Computed values

r2SCAN meta-GGA predicts that the (11-20) surface of Ca3MoO6 (R-3) has a surface energy γ of 0.95 J m⁻².
r2SCAN+rVV10 predicts that the (201) surface plane of Zn7Hg7GdLiSe8S8 (Cm, No. 8) has a surface energy γ of 0.55 J m⁻².